Calculated properties

gaseous W(NH2O)(OH)Cl2 by ωB97M-V//ωB97X-D3(BJ) (remark: the singlet is spin-contaminated, so the true gap may be twice this; strong spin-orbit coupling is left out) -> singlet–triplet gap (ES − ET) 31.7 kJ mol⁻¹
gaseous CoCp(CO)(NMe3) by ωB97M-V//PBE0-D3(BJ) (remark: a ground state's spin is unsure) -> singlet energy relative to the triplet 12.6 kJ mol⁻¹